Computed values

α-cristobalite SiO2(101) with 4.9 single silanols per nm², etch step (*NH)(*O)2SiF + H2O(g) → (*NH)(*O)SiF(OH) + *OH (H2O breaking the Si-O back bond; NH in place of one of the site's O neighbours), 1.63 nm² cell | r2SCAN+rVV10 | product Si-O bond length (new bond): 1.63 Å | product O-H bond length (new bond): 0.98 Å